Task: estimate the PET-OMAD-S (machine-learned potential) result for 8H-SiC (No. 186) (started as P63mc (form 2)).
Answer: relative energy E_rel vs. the P63mc (form 1) polymorph 0.32 meV atom⁻¹